Simulation summary

Q: What does vdW-DF give for ScAl3O6 (space group Cm)?
A: The hole mass (harmonic mean over directions) is 2.442 m_e.

Task: estimate the GGA-PBE result for Cs2Pb2Cl5Br (space group Cmmm).
Answer: hole mass (harmonic mean over directions) 0.184 m_e